Computed values

At the r2SCAN level, Zr3PdPt2InAl2 (space group Amm2) shows a bare intraband plasma frequency ħω_p of 2.97 eV, a lowest of the three principal unscreened plasma energies of 0.92 eV, a lowest plasmon energy of 15.33 eV, an αs (opaque sample) of 44 %, a light transmittance τv of a 10 nm layer of 17 % and a width of the hyperbolic region of 0.34 eV.

According to r2SCAN, Co8BaP4 (space group I4/m, tetragonal) has a resistivity–mean free path product along the worst axis of 40.2 ×10⁻¹⁶ Ω m².

At the HSE06 level, NH5VSe2O7 (space group P21/m, monoclinic) shows a calculated smallest direct band-gap energy Eg,dir of 3.70 eV.

According to r2SCAN+rVV10 shifted to the HSE06 gap, KIn2GaBr4 (space group P2/m) has a n at 589 nm along the indicatrix axis 31° from the crystallographic c axis of 2.42, a principal refractive index at 589 nm (50° from a) of 2.45 and a refractive index along the b axis at 589 nm of 2.48.

According to r2SCAN, Pd4Sr2GeAs3 (space group P-4m2, tetragonal) has a lightness in the CIE L*a*b* color space of 80, an a* (CIELAB colour) of -3, a CIELAB b* of 29 and a colour coordinate C* (CIELAB) of 30.

At the r2SCAN shifted to the HSE06 gap level, Ca13Sc6F43 (space group R3) shows an ordinary refractive index at 589 nm of 1.50 and an index of refraction along c at a wavelength of 589 nm of 1.47.

According to r2SCAN, AgAu6Sn2 (space group C2/m) has an electric field gradient Vzz at Ag of 5.65 ×10²¹ V/m², an electric field gradient asymmetry η at the silver nucleus of 0.46, an electric field gradient Vzz at Sn of 13.3 ×10²¹ V/m² and an electric field gradient asymmetry η at the tin nucleus of 0.37.

At the r2SCAN+rVV10 level, BiSnSb2 (space group R-3m, rhombohedral) shows a bare intraband plasma frequency ħω_p of 8.34 eV, a lowest of the three principal unscreened plasma energies of 8.21 eV, a lowest plasmon energy of 5.14 eV, a quasi-static Q_LSPR (−ε1/ε2) at 633 nm of 3.0, an αs (opaque sample) of 10 % and a light transmittance τv of a 10 nm layer of 17 %.

According to r2SCAN+rVV10, CaSrBa2Te4 (space group P2/m, monoclinic) has an E(VB) − E(VB−1) of 0.00 eV.

At the r2SCAN level, Fe4Ti5Sb4 (space group R3m, rhombohedral) shows a DOS at EF of 0.39 per eV per atom.

At the r2SCAN level, TaScC (space group Pmmn, orthorhombic) shows a Fermi-level DOS including spin-orbit effects of 0.30 per eV per atom and a binding energy per atom relative to free atoms (SOC included) of 7.02 eV/atom.

According to HSE06, PaFrBr6 (space group R-3m, rhombohedral) has a calculated smallest direct band-gap energy Eg,dir of 3.35 eV, a calculated band gap including spin-orbit coupling of 3.09 eV and a calculated min. direct gap (incl. SOC) of 3.09 eV.

According to r2SCAN + spin-orbit coupling, Al2MnTe4 (space group Fd-3m, cubic) has a magneto-crystalline anisotropy energy density K_MCA of 0.17 MJ/m³ and a magnetic anisotropy energy (MAE) of 0.20 meV per magnetic atom.

At the r2SCAN level, PtNi4Mn (space group F-43m, cubic) shows a reflectance trough wavelength of 520 nm and a reflectance at the local minimum of the reflection spectrum of 55 %.

At the r2SCAN level, InFeMn2C (space group P4/mmm, tetragonal) shows a bare plasma frequency ωpl of 1.90 eV, a √⟨v_F²⟩ of 2.95 ×10⁵ m/s and a resistivity–mean free path product (ρλ) of 42.5 ×10⁻¹⁶ Ω m².

At the r2SCAN level, MgSeO3·2H2O (space group P21/c, monoclinic) shows a b-axis hole effective mass of 4.6 m_e, a mh* at 13° from [101] of 10 m_e and a mh* at 11° from [10−1] of 11 m_e.